Simulation summary

Compound  Space group  Theory  Result
YRhGa6  P4/mmm  DFT (r2SCAN)  volume 18.0 Å³ per atom
TaNiP  Pnma  DFT (r2SCAN)  elastic constant (C11) 384 GPa; elastic constant (C12) 193 GPa; elastic constant (C13) 168 GPa; elastic constant (C22) 377 GPa; elastic constant (C23) 202 GPa; elastic constant (C33) 348 GPa
Mn2Ni9Ir  P4/mmm  DFT (r2SCAN)  volume 11.4 Å³ per atom
FePt12Al3  P4/mmm  DFT (r2SCAN)  sizes of spin moments (with spin-orbit coupling, Fe) 3.60 μB
CaBO2(OH)  P21  DFT (r2SCAN)  formation energy -2.57 eV per atom
LaPdBi  P63/mmc  r2SCAN+rVV10  reflectance (450 nm) 42 %; reflectance (550 nm) 45 %; reflectance (633 nm) 51 %; reflectance (650 nm) 51 %
FrPtTeO6  P312  hybrid DFT (HSE06)  sizes of the largest moments within atomic spheres (Pt) 0.33 μB; sizes of the largest moments within atomic spheres (O) 0.21 μB
BiZnF5  P21/c  DFT (r2SCAN)  electrons per atom (filled shells, Bi 6s) 1.8; band centre from the valence band top (filled shells, Bi 6s) -7.13 eV; electrons per atom (filled shells, Bi 6p) 1.0; band centre from the valence band top (filled shells, Bi 6p) -3.63 eV; electrons per atom (filled shells, Zn 3d) 10; band centre from the valence band top (filled shells, Zn 3d) -3.00 eV